First-principles data

Calculations on YScAl (I4/mmm, No. 139) (compare: mixture) with BEEF-vdW against the same mixture relaxed again yield a reaction energy for formation from competing phases with the BEEF-vdW functional of 48 meV per atom. Calculations on Cs2K7Sb3 (P-3m1, No. 164) with optB86b-vdW yield a D_calc of 3.27 g/cc and an energy above the convex hull of competing phases of 0 meV per atom.